Relaxed structures from a DFT study of these cases:
- an O vacancy with added N near the interface of amorphous SiO2 on β-Ga2O3(-201)
- an O vacancy near the interface of amorphous SiO2 on β-Ga2O3(-201)

They can include metastable forms and reference structures, such as a clean host or a free molecule. Learned potentials proposed many of the starting structures, and made any amorphous part.

A periodic cell (Ga60NO155Si33, charge +1), relaxed in HSE06:
249
Lattice="10.5862 0 0 0.3246 10.5813 0 0 0 27.0751" pbc="T T T"
Ga 7.996 0.576 0.304
Ga 4.089 6.823 0.343
Ga 10.265 2.91 0.607
Ga 1.751 4.77 0.679
O 9.755 1.142 0.812
O 3.491 5.166 0.903
O 5.799 7.168 0.95
O 8.035 9.395 0.86
O 8.99 6.59 1.049
O 2.03 0.359 1.203
O 1.4 3.062 1.167
O 10.772 8.911 1.231
O 6.923 1.634 1.32
Ga 6.372 8.836 1.29
O 4.077 2.375 1.439
O 6.28 4.494 1.438
O 3.01 8.005 1.363
O 9.062 3.894 1.523
O 5.106 10.093 1.465
O 0.81 6 1.644
Ga 0.139 0.091 2.232
Ga 5.3 1.193 2.228
Ga 7.442 3.223 2.188
Ga 4.546 4.074 2.167
Ga 9.034 8.444 2.212
Ga 6.563 6.103 2.348
Ga 2.458 2.091 2.406
Ga 1.454 7.555 2.41
Ga 3.501 9.608 2.384
Ga 9.68 5.477 2.519
O 7.201 8.017 2.957
O 9.514 10.052 3.197
O 0.766 1.515 3.3
O 5.777 2.849 3.332
O 1.702 9.309 3.304
O 3.462 0.732 3.43
O 3.013 3.644 3.449
O 7.953 5.351 3.433
O 5.085 5.635 3.437
O 10.053 7.301 3.386
O 6.335 0.115 3.579
O 8.502 2.286 3.588
O 4.529 8.532 3.639
O 10.712 4.377 3.693
O 2.316 6.514 3.742
Ga 8.022 0.596 4.079
Ga 10.198 2.684 4.144
Ga 1.833 4.805 4.194
Ga 4.029 6.877 4.224
Ga 6.184 9.055 4.209
Ga 5.6 3.045 5.086
Ga 9.926 7.324 5.245
Ga 1.536 9.41 5.187
Ga 3.372 0.94 5.268
Ga 7.747 5.241 5.267
O 5.061 1.429 5.826
O 7.236 3.557 5.803
O 9.448 5.651 5.835
O 1.023 7.759 5.811
O 3.208 9.833 5.812
O 0.048 0.018 5.97
O 7.895 0.685 5.954
O 10.07 2.801 6.016
O 6.557 6.43 6.001
O 8.716 8.506 5.953
O 6.006 9.165 6.038
O 2.216 2.135 6.057
O 1.679 4.909 6.064
O 3.824 6.996 6.073
O 4.579 4.075 6.293
Ga 6.102 0.303 7.016
Ga 0.659 1.53 7.042
Ga 8.327 2.428 6.973
Ga 9.383 10.034 6.981
Ga 2.74 3.667 7.13
Ga 10.445 4.56 7.075
Ga 5.032 5.893 7.104
Ga 2.047 6.677 7.061
Ga 7.203 7.933 7.063
Ga 4.196 8.835 7.118
O 6.723 1.89 7.949
Ga 5.456 3.16 7.878
O 9.473 1.202 8.032
O 7.601 9.684 8.038
O 1.027 3.324 8.131
O 8.882 3.963 8.054
O 3.235 5.422 8.098
O 0.499 6.088 8.086
O 5.406 7.586 8.079
O 2.649 8.211 8.078
O 4.842 10.395 8.055
O 8.23 6.819 8.228
O 10.396 8.947 8.195
O 1.688 0.487 8.279
O 6.045 4.806 8.335
O 3.804 2.653 8.388
Ga 9.901 7.293 8.789
Ga 1.474 9.409 8.824
Ga 3.363 0.95 8.949
Ga 7.758 5.149 8.881
Ga 9.298 1.333 9.903
Ga 3.093 5.492 9.95
Ga 7.429 9.806 9.919
Ga 0.888 3.396 10.018
Ga 5.257 7.649 9.958
O 9.158 10.214 10.344
O 6.973 8.089 10.364
O 0.383 1.73 10.537
O 4.795 5.922 10.471
O 2.578 3.849 10.59
O 9.803 7.334 10.646
O 4.168 8.918 10.637
O 3.087 1.13 10.741
O 7.666 5.32 10.699
O 1.278 9.416 10.663
O 6.006 0.356 10.826
O 2.011 6.713 10.802
O 8.146 2.373 10.875
O 10.258 4.528 10.867
Ga 0.365 6.163 11.604
Ga 7.941 7.04 11.609
Ga 10.178 9.185 11.598
Ga 2.652 8.424 11.679
Ga 8.62 4 11.831
Ga 1.428 0.699 11.852
Ga 5.643 5.09 11.948
Ga 4.638 10.499 11.883
Ga 6.566 1.77 11.986
Ga 3.392 2.825 12.066
O 8.593 8.675 12.419
O 4.758 1.694 12.565
N 6.774 3.654 12.565
O 6.289 6.636 12.644
O 2.921 10.046 12.637
O 10.364 0.135 12.675
O 4.002 4.514 12.785
O 0.698 7.866 12.819
O 1.826 2.297 12.926
O 1.22 5.134 12.918
O 8.888 5.99 12.968
O 3.595 7.38 12.963
O 5.644 9.455 13.207
O 9.591 3.006 13.337
Ga 2.842 5.823 13.337
O 7.505 0.731 13.403
Ga 9.245 1.228 13.545
Ga 7.43 9.487 13.535
Ga 0.727 3.545 13.718
Ga 5.279 7.734 13.759
O 6.301 3.693 13.903
Si 0.62 7.837 14.449
Si 8.438 6.621 14.454
O 7.412 7.896 14.573
O 1.731 6.71 14.947
O 9.829 7.252 15.041
O 0.942 9.322 15.008
Si 6.964 4.001 15.343
O 7.896 5.331 15.318
O 0.917 4.125 15.425
O 4.792 7.266 15.425
O 9.404 0.571 15.554
O 7.744 2.625 15.771
Si 1.552 5.454 16.045
Si 0.627 10.453 16.106
O 1.3 1.135 16.262
O 5.647 4.189 16.254
O 3.138 5.236 16.27
Si 8.196 1.285 16.525
O 3.399 2.766 16.595
Si 4.867 7.99 16.824
O 7 0.278 16.918
Si 4.169 4.152 16.889
O 3.909 9.325 16.913
O 6.399 8.449 17.171
Si 2.204 1.985 17.346
O 0.678 6.009 17.256
O 0.52 9.668 17.485
O 9.024 1.658 17.838
Si 6.794 9.746 18.032
O 4.314 7.094 18.067
O 3.009 1.002 18.308
O 1.321 2.938 18.315
O 8.192 4.124 18.273
Si 3.832 10.07 18.359
O 4.347 4.505 18.466
Si 10.701 6.293 18.741
O 9.091 6.445 18.842
O 5.406 10.12 18.836
Si 8.553 2.712 18.968
Si 4.854 5.942 19.049
O 6.463 6.055 18.96
Si 1.002 9.228 18.979
O 8.018 9.48 19.057
Si 7.902 5.422 19.217
O 0.735 7.673 19.243
O 2.596 9.401 19.199
O 7.165 2.187 19.613
Si 0.715 3.472 19.732
O 0.604 5.078 19.669
O 9.824 2.835 19.947
O 10.553 10.091 19.892
Si 9.006 9.762 20.316
O 4.31 6.15 20.546
O 7.93 4.893 20.739
O 1.581 3.119 21.021
Si 6.938 1.54 21.089
O 8.055 0.39 21.167
O 5.443 0.951 21.227
O 9.137 8.503 21.322
O 3.308 10.326 21.748
Si 7.282 4.317 22.109
Si 4.407 5.661 22.09
Si 4.162 0.816 22.201
O 7.286 2.699 22.155
O 5.736 4.752 22.233
O 3.556 2.282 22.401
Si 2.377 3.364 22.401
O 3.069 4.819 22.461
O 0.922 8.784 22.559
Si 9.866 8.607 22.77
Si 2.185 9.789 22.847
O 4.544 6.925 23.08
O 8.231 4.888 23.269
O 1.2 0.577 23.359
O 9.284 9.944 23.485
O 4.724 0.362 23.643
O 9.385 7.288 23.575
O 1.382 3.126 23.686
O 3.107 9.199 24.029
Si 8.294 6.225 24.169
O 6.794 6.754 24.302
Si 0.85 1.757 24.372
Si 5.258 7.178 24.53
O 9.85 1.613 24.651
Si 4.419 9.909 24.692
Si 8.97 0.232 24.838
O 5.46 8.737 24.979
O 7.642 0.689 25.597
O 8.732 5.814 25.647
O 4.331 6.524 25.657
O 1.522 1.516 25.848
O 9.929 9.741 25.904
O 3.691 0.096 26.06
O 0.257 7.258 26.285
O 1.808 9.43 26.296
Si 2.198 0.259 26.639
O 0.148 4.647 26.686
Si 0.386 8.811 26.66
Si 9.827 6.069 26.775

A periodic cell (Ga60NO155Si33, net moment 1 μB), relaxed in HSE06:
249
Lattice="10.5862 0 0 0.3246 10.5813 0 0 0 27.0751" pbc="T T T"
Ga 4.101 6.851 0.307
Ga 7.993 0.613 0.369
Ga 10.259 2.913 0.661
Ga 1.753 4.782 0.695
O 9.776 1.133 0.841
O 3.505 5.184 0.837
O 5.819 7.196 0.913
O 8.043 9.419 0.901
O 1.424 3.045 1.115
O 8.968 6.556 1.052
O 2.068 0.338 1.217
Ga 6.375 8.859 1.332
O 10.759 8.905 1.267
O 6.937 1.659 1.404
O 3.035 8.017 1.383
O 4.112 2.397 1.485
O 6.288 4.493 1.467
O 5.134 10.129 1.534
O 9.062 3.883 1.582
O 0.826 6.002 1.685
Ga 4.552 4.106 2.214
Ga 0.146 0.097 2.278
Ga 5.316 1.233 2.337
Ga 7.434 3.25 2.3
Ga 6.575 6.121 2.333
Ga 9.029 8.483 2.278
Ga 2.471 2.114 2.407
Ga 1.48 7.565 2.426
Ga 3.52 9.628 2.42
Ga 9.683 5.486 2.541
O 7.196 8.025 2.977
O 0.779 1.546 3.303
O 1.702 9.329 3.328
O 9.52 10.076 3.259
O 2.969 3.702 3.39
O 5.067 5.699 3.379
O 10.028 7.306 3.417
O 3.473 0.763 3.462
O 5.779 2.888 3.457
O 7.946 5.344 3.451
O 6.365 0.119 3.634
O 8.528 2.291 3.651
O 10.713 4.395 3.726
O 4.534 8.555 3.674
O 2.315 6.549 3.783
Ga 8.03 0.622 4.172
Ga 10.221 2.701 4.198
Ga 1.835 4.835 4.231
Ga 4.037 6.89 4.257
Ga 6.188 9.069 4.256
Ga 1.536 9.433 5.223
Ga 3.408 0.947 5.306
Ga 5.593 3.086 5.265
Ga 7.77 5.236 5.293
Ga 9.928 7.334 5.285
O 1.023 7.781 5.842
O 3.212 9.849 5.838
O 5.091 1.414 5.87
O 7.28 3.563 5.857
O 9.459 5.661 5.884
O 0.05 0.046 6.01
O 7.89 0.725 6.046
O 6.581 6.425 6.024
O 8.723 8.524 5.995
O 2.253 2.149 6.084
O 10.092 2.819 6.067
O 4.436 4.258 6.078
O 1.672 4.921 6.09
O 3.846 7.036 6.096
O 6.016 9.179 6.076
Ga 9.385 10.052 7.036
Ga 6.091 0.37 7.125
Ga 0.692 1.569 7.08
Ga 8.297 2.469 7.067
Ga 2.887 3.677 7.11
Ga 10.504 4.554 7.102
Ga 5.048 5.799 7.086
Ga 2.074 6.677 7.066
Ga 7.196 7.942 7.097
Ga 4.227 8.814 7.104
O 9.493 1.229 8.078
O 8.941 3.966 8.146
O 3.258 5.422 8.095
O 0.53 6.095 8.114
O 5.442 7.57 8.07
O 2.679 8.207 8.095
O 7.603 9.697 8.088
O 4.844 10.368 8.108
O 6.766 1.893 8.153
O 1.088 3.326 8.158
O 10.41 8.958 8.239
O 1.696 0.49 8.313
O 6.086 4.735 8.315
O 8.243 6.836 8.285
O 3.911 2.623 8.371
Ga 9.934 7.29 8.825
Ga 7.77 5.165 8.881
Ga 1.51 9.395 8.85
Ga 3.365 0.957 8.964
Ga 5.591 3.072 8.953
Ga 9.359 1.329 9.92
Ga 3.075 5.547 9.935
Ga 5.258 7.726 9.918
Ga 0.932 3.429 10.041
Ga 7.422 9.849 9.967
O 4.766 6.029 10.406
O 6.974 8.115 10.408
O 9.161 10.236 10.391
O 0.427 1.761 10.564
O 2.614 3.902 10.602
O 9.812 7.301 10.678
O 4.173 8.944 10.671
O 1.315 9.409 10.682
O 3.146 1.158 10.776
O 5.593 3.265 10.807
O 7.64 5.226 10.75
O 2.003 6.775 10.765
O 5.996 0.398 10.866
O 10.334 4.567 10.953
O 8.342 2.267 11.234
Ga 7.971 7.042 11.595
Ga 10.221 9.163 11.598
Ga 5.678 4.991 11.659
Ga 0.478 6.173 11.696
Ga 2.694 8.371 11.733
Ga 1.491 0.701 11.897
Ga 3.533 2.803 11.989
Ga 8.714 4.133 11.997
Ga 4.667 10.46 11.952
Ga 6.403 1.894 12.064
O 8.64 8.645 12.448
O 10.387 0.155 12.626
O 6.354 6.438 12.612
O 2.937 10.002 12.674
O 4.716 1.584 12.791
O 4.233 4.422 12.807
O 0.683 7.848 12.832
Ga 9.122 1.393 12.876
O 1.919 2.315 12.908
O 8.954 5.955 12.948
O 1.427 5.147 13.011
O 3.651 7.271 12.99
N 7.058 3.542 13.189
O 5.695 9.358 13.17
O 9.677 3.075 13.349
O 7.503 0.726 13.379
Ga 7.472 9.506 13.524
Ga 3.104 5.667 13.571
Ga 0.827 3.533 13.726
Ga 5.383 7.623 13.709
Si 8.406 6.568 14.421
O 7.368 7.83 14.503
Si 0.549 7.874 14.463
Si 7.01 3.849 14.932
O 0.864 9.37 14.947
O 9.764 7.228 15.044
O 1.652 6.847 15.058
O 7.799 5.259 15.2
O 0.742 4.18 15.438
O 4.823 7.247 15.399
O 7.685 2.549 15.628
O 5.505 3.963 15.554
O 3.143 5.139 15.642
O 9.262 0.366 15.677
Si 1.504 5.482 15.941
Si 0.496 10.415 16.114
O 1.156 1.115 16.318
Si 4.165 4.087 16.429
Si 8.12 1.236 16.455
O 3.222 2.785 16.452
Si 4.858 8.029 16.764
O 6.854 0.34 16.93
O 3.913 9.368 16.853
O 6.384 8.473 17.151
Si 2.117 1.981 17.318
O 0.955 5.915 17.371
O 0.537 9.514 17.44
O 8.907 1.672 17.785
O 4.46 4.572 17.949
O 4.262 7.136 17.998
Si 6.747 9.774 18.024
O 3.032 1.039 18.231
O 8.107 4.118 18.197
Si 3.813 10.094 18.309
O 1.283 2.913 18.351
O 9.149 6.402 18.707
Si 4.873 5.901 18.817
O 6.477 6.097 18.805
Si 10.769 6.25 18.755
Si 8.445 2.712 18.907
Si 1.005 9.18 18.947
O 5.362 10.105 18.851
O 7.988 9.505 19.038
Si 7.905 5.445 19.106
O 2.59 9.426 19.16
O 0.762 7.633 19.302
O 7.063 2.21 19.596
Si 0.619 3.431 19.744
O 0.55 5.041 19.74
O 10.555 10.07 19.832
O 9.71 2.832 19.897
O 4.316 5.894 20.334
Si 9.008 9.787 20.272
O 7.897 4.963 20.648
O 8.124 0.455 21.106
Si 6.954 1.55 21.08
O 1.411 3.052 21.072
O 5.513 0.863 21.317
O 9.102 8.555 21.319
O 3.33 10.281 21.734
Si 4.402 5.586 21.939
Si 7.305 4.347 22.03
O 7.336 2.729 22.111
Si 4.146 0.816 22.178
O 3.559 2.299 22.163
O 5.742 4.717 22.17
Si 2.353 3.335 22.344
O 3.043 4.794 22.342
O 0.889 8.798 22.54
Si 9.83 8.661 22.769
Si 2.17 9.782 22.819
O 4.524 6.872 22.918
O 8.272 4.928 23.173
O 1.201 0.594 23.286
O 9.287 10.01 23.5
O 9.328 7.351 23.576
O 4.536 0.527 23.717
O 1.493 3.096 23.721
O 3.06 9.19 24.024
Si 8.275 6.23 24.131
O 6.74 6.654 24.248
Si 0.94 1.721 24.387
Si 5.228 7.185 24.377
O 5.529 8.769 24.632
Si 4.398 9.89 24.649
O 9.949 1.603 24.735
Si 9.007 0.257 24.887
O 7.692 0.75 25.648
O 8.717 5.809 25.607
O 4.295 6.688 25.58
O 1.692 1.418 25.802
O 9.917 9.713 25.915
O 4.08 10.445 26.135
O 0.224 7.242 26.307
O 1.791 9.379 26.327
Si 2.258 0.162 26.667
O 10.704 4.646 26.717
Si 0.36 8.789 26.695
Si 9.785 6.051 26.771

A periodic cell (Ga60NO155Si33, charge -1), relaxed in HSE06:
249
Lattice="10.5862 0 0 0.3246 10.5813 0 0 0 27.0751" pbc="T T T"
Ga 4.102 6.852 0.317
Ga 7.991 0.607 0.382
Ga 10.258 2.908 0.679
Ga 1.754 4.779 0.705
O 9.776 1.126 0.84
O 3.507 5.179 0.828
O 5.821 7.194 0.918
O 8.04 9.412 0.905
O 1.429 3.037 1.105
O 8.968 6.554 1.056
O 2.07 0.334 1.215
O 10.759 8.904 1.268
O 6.931 1.656 1.407
O 3.032 8.016 1.386
Ga 6.373 8.855 1.357
O 4.113 2.39 1.488
O 6.287 4.487 1.471
O 5.129 10.125 1.536
O 9.057 3.884 1.582
O 0.823 6.005 1.681
Ga 4.553 4.099 2.224
Ga 0.147 0.087 2.288
Ga 7.432 3.245 2.313
Ga 6.575 6.114 2.341
Ga 9.03 8.476 2.286
Ga 5.312 1.226 2.353
Ga 2.472 2.108 2.411
Ga 1.483 7.557 2.443
Ga 3.523 9.621 2.437
Ga 9.682 5.484 2.554
O 7.199 8.015 2.983
O 0.778 1.546 3.293
O 1.704 9.323 3.333
O 9.519 10.071 3.257
O 2.965 3.701 3.381
O 5.064 5.693 3.378
O 10.033 7.301 3.421
O 3.473 0.756 3.467
O 5.776 2.88 3.463
O 7.945 5.335 3.456
O 6.371 0.098 3.63
O 8.535 2.277 3.639
O 0.139 4.382 3.714
O 4.547 8.538 3.672
O 2.327 6.534 3.779
Ga 8.031 0.614 4.183
Ga 10.222 2.695 4.206
Ga 1.841 4.826 4.249
Ga 4.045 6.88 4.281
Ga 6.194 9.055 4.28
Ga 1.538 9.424 5.244
Ga 3.404 0.937 5.322
Ga 5.586 3.081 5.281
Ga 7.764 5.236 5.308
Ga 9.926 7.333 5.301
O 7.283 3.552 5.841
O 1.031 7.763 5.835
O 3.221 9.83 5.836
O 5.095 1.398 5.859
O 9.466 5.649 5.865
O 0.043 0.044 5.997
O 7.886 0.723 6.045
O 6.569 6.426 6.018
O 8.71 8.524 5.985
O 2.244 2.148 6.07
O 10.088 2.816 6.063
O 4.425 4.26 6.073
O 1.676 4.917 6.1
O 3.845 7.027 6.111
O 6.009 9.166 6.092
Ga 9.375 10.051 7.043
Ga 6.083 0.369 7.143
Ga 0.684 1.569 7.084
Ga 8.285 2.468 7.082
Ga 2.881 3.674 7.126
Ga 10.495 4.55 7.112
Ga 5.045 5.79 7.113
Ga 2.077 6.665 7.098
Ga 7.187 7.934 7.12
Ga 4.229 8.8 7.14
O 9.491 1.224 8.073
O 6.751 1.895 8.145
O 8.932 3.967 8.133
O 3.27 5.415 8.127
O 0.521 6.093 8.107
O 5.438 7.544 8.101
O 2.669 8.206 8.094
O 7.601 9.696 8.088
O 4.837 10.366 8.106
O 1.082 3.32 8.154
O 10.415 8.943 8.209
O 1.698 0.477 8.289
O 3.909 2.604 8.342
O 6.099 4.71 8.296
O 8.254 6.815 8.257
Ga 9.929 7.288 8.829
Ga 7.766 5.159 8.909
Ga 1.5 9.393 8.851
Ga 3.358 0.953 8.966
Ga 5.574 3.069 8.978
Ga 9.376 1.308 9.928
Ga 3.153 5.506 10.001
Ga 5.29 7.628 9.987
Ga 7.428 9.841 9.989
Ga 0.923 3.427 10.051
O 7.011 8.092 10.368
O 9.188 10.2 10.351
O 0.461 1.732 10.531
O 4.844 5.931 10.494
O 2.612 3.864 10.591
O 7.679 5.235 10.749
O 9.834 7.302 10.671
O 4.21 8.894 10.683
O 1.324 9.383 10.674
O 3.162 1.127 10.77
O 5.51 3.212 10.803
O 2.035 6.737 10.787
O 6.019 0.386 10.9
O 10.329 4.548 10.957
O 8.371 2.238 11.218
Ga 7.967 7.032 11.598
Ga 10.227 9.153 11.6
Ga 0.469 6.157 11.687
Ga 2.708 8.363 11.722
Ga 1.5 0.701 11.902
Ga 5.785 4.861 11.904
Ga 3.559 2.796 11.972
Ga 4.687 10.459 11.956
Ga 6.409 1.937 12.112
Ga 8.675 4.106 12.05
O 8.63 8.654 12.428
O 10.387 0.154 12.61
O 6.352 6.524 12.605
O 2.943 9.996 12.661
O 4.714 1.573 12.81
O 4.149 4.419 12.834
O 0.678 7.851 12.834
Ga 9.12 1.397 12.879
O 1.934 2.306 12.898
O 8.968 5.977 12.943
N 6.969 3.663 13.049
O 1.388 5.158 13.029
O 3.633 7.299 13.024
O 5.692 9.383 13.207
O 7.512 0.723 13.4
O 9.713 3.058 13.358
Ga 7.478 9.508 13.529
Ga 3.066 5.69 13.553
Ga 0.846 3.519 13.725
Ga 5.374 7.647 13.715
Si 8.402 6.578 14.413
Si 0.543 7.873 14.461
O 7.393 7.862 14.533
Si 6.98 3.86 14.764
O 0.854 9.372 14.954
O 7.781 5.256 15.146
O 1.652 6.855 15.065
O 9.769 7.218 15.055
O 4.839 7.261 15.413
O 7.646 2.567 15.539
O 5.5 3.973 15.498
O 0.776 4.164 15.45
O 9.26 0.393 15.657
O 3.149 5.167 15.672
Si 1.512 5.484 15.942
Si 0.487 10.44 16.097
O 1.156 1.137 16.299
Si 8.096 1.285 16.385
O 3.244 2.798 16.45
Si 4.191 4.102 16.4
Si 4.863 8.045 16.77
O 6.852 0.369 16.905
O 3.913 9.384 16.855
O 6.383 8.497 17.17
Si 2.118 2.009 17.294
O 0.939 5.923 17.367
O 0.53 9.559 17.443
O 8.881 1.734 17.721
O 4.505 4.583 17.929
O 4.26 7.155 18.007
Si 6.748 9.817 18.008
O 3.008 1.059 18.227
O 8.077 4.158 18.203
O 1.286 2.942 18.335
Si 3.812 10.121 18.3
Si 10.766 6.271 18.746
O 9.145 6.431 18.72
Si 4.876 5.911 18.808
O 6.475 6.144 18.844
O 5.363 10.155 18.84
Si 8.429 2.738 18.87
Si 1.008 9.204 18.938
O 7.988 9.551 19.032
Si 7.899 5.478 19.117
O 2.593 9.444 19.158
O 0.763 7.655 19.288
O 7.065 2.212 19.584
Si 0.609 3.451 19.721
O 0.541 5.062 19.739
O 10.56 10.086 19.84
O 9.7 2.846 19.859
O 4.303 5.885 20.326
Si 9.01 9.807 20.265
O 7.905 4.987 20.66
O 8.131 0.469 21.115
Si 6.958 1.561 21.07
O 1.386 3.066 21.062
O 5.518 0.871 21.321
O 9.095 8.57 21.311
O 3.333 10.275 21.729
Si 4.396 5.584 21.929
Si 7.305 4.357 22.028
O 3.542 2.296 22.131
O 7.336 2.74 22.102
Si 4.142 0.819 22.167
O 5.739 4.721 22.166
Si 2.34 3.335 22.327
O 3.038 4.79 22.339
O 0.884 8.797 22.534
Si 9.823 8.666 22.761
Si 2.166 9.782 22.809
O 4.518 6.866 22.915
O 8.265 4.926 23.185
O 1.195 0.595 23.269
O 9.284 10.01 23.503
O 9.32 7.352 23.565
O 4.515 0.544 23.714
O 1.492 3.09 23.712
O 3.052 9.194 24.019
Si 8.273 6.233 24.136
O 6.737 6.657 24.251
Si 0.943 1.714 24.381
Si 5.224 7.191 24.37
O 5.527 8.779 24.595
Si 4.392 9.894 24.64
O 9.954 1.596 24.736
Si 9.009 0.252 24.893
O 8.721 5.819 25.61
O 4.298 6.71 25.584
O 7.696 0.746 25.656
O 1.705 1.406 25.788
O 9.921 9.704 25.914
O 4.084 10.433 26.132
O 0.226 7.239 26.308
O 1.793 9.374 26.325
Si 2.263 0.154 26.67
O 10.704 4.644 26.72
Si 0.364 8.785 26.701
Si 9.788 6.049 26.781
